Computed values

- lead zirconate (P2_1/c, no. 14), (001) facet, film 11.3 angstroms in thickness: PBEsol CBM depth below vacuum 2.65 eV
- MoWIn2O8 (P-1): BLYP magnetic moment per atom 0.13 μ_B/atom
- HfTiNi2Ge4 (P4mm, no. 99), neutral interstitial Ti, 32-atom supercell: HSEsol DOS within ~0.4 eV of E_F 0.474 states/eV per atom
- HfAg3S4 (P-43m, no. 215), neutral Hf vacancy, 32-atom supercell: HSE06 DOS within ~0.4 eV of E_F 0.568 states/eV per atom
- ScHfZr2 (P4/mmm, no. 123), neutral Zr-on-Hf antisite defect, 32-atom cell, μ_i = μ_i(pure element): PBEsol defect formation energy -0.08 eV
- GaAl5As5Sb (P3m1, no. 156), neutral As vacancy (site 2 of 5), 48-atom cell, μ_i = μ_i(pure element): GAM (remark: doubtful) defect formation energy 2.63 eV
- dihafnium sulfide (P6_3/mmc, no. 194), Pd on the Hf site, dopant: Pd, 6.25%: WC DOS within ~0.4 eV of E_F 0.498 states/eV per atom
- Ca5Se4Te (I4/m): HSE06 length of lattice vector a 9.533 Å, lattice parameter c 6.049 Å, volumetric mass density 3.890 g cm⁻³, ⟨d_NN⟩ 2.946 Å, closest atom–atom distance 2.926 Å
- platinum diselenide (R-3m, no. 166): HSEsol calculated electronic band gap 0.85 eV [experiment: PtSe2 (1T, P-3m1): band gap 0.62 eV (film, bilayer, scanning tunneling spectroscopy)]
- LaPdGa (P31m, no. 157), Zn on the Ga site, 1/9 substitution: r²SCAN substitution energy 0.53 eV
- LaPdMnGe2 (I-4m2, no. 119), (100) facet, film 4.2 angstroms in thickness: PBEsol+DMFT calculated electronic band gap 0.00 eV
- Cs5HBr4 (Fmmm, no. 69), Cl on the Br site (site 2 of 2), 1/12 substitution: r2SCAN+D3(BJ) (remark: doubtful: the cells may differ in a second way, such as a distortion that only some of them made, so their differences needn't come from the stated change) calculated largest energy gap near the Fermi level 3.199 eV, calculated occupied-unoccupied gap 3.199 eV